Computed values

crystal	space group	system	method	ionization potential [eV]
arsenopyrite-type FeAsTe	-	(100) surface plane, no spin	r2SCAN+rVV10	5.01
NiGeB2O6	R-3	(10-14) surface plane	r2SCAN+U	7.39
CdCu2SiSe3S	Pmn21	(010) surface plane	r2SCAN+rVV10	5.17
MgCa4O5	I4	(130) surface plane	r²SCAN	4.32
LuTlTe2	R-3m	(0001) surface plane	r²SCAN	3.75
beta-gallium sesquiselenide	-	(010) surface plane	r2SCAN+rVV10	5.64
Mo2TaO6	P42/mnm	(110) surface plane	r²SCAN	5.30
NaBaBO3	C2/m	(001) surface	r²SCAN	3.55
LiBaN	Pnma	(100) surface	r²SCAN	1.60
Rb2LiVO4	Cmc21	(010) surface	r²SCAN	4.37
CdHgS2	I-42d	(110) surface plane	r2SCAN+rVV10	6.02
CuGd2NaS4	Cmcm	(130) surface plane	r²SCAN	4.65